First-principles data

r2SCAN+rVV10 run on HgCdSiTe4 (P-42_1m, No. 113) finished: energy above competing phases = 16 meV/atom
r2SCAN+rVV10 run on TaMoTe2 (P-6, No. 174) finished: energy of formation = -0.22 eV per atom
r2SCAN meta-GGA run on SrAu2Zn2 (I4/mmm) finished: density = 9.52 g/cm³, cohesive energy = 2.86 eV/atom, states at Fermi level = 0.415 per eV per atom
r2SCAN meta-GGA run on Co3NiN (Pm-3m, No. 221) finished: volume = 10.1 Å³ per atom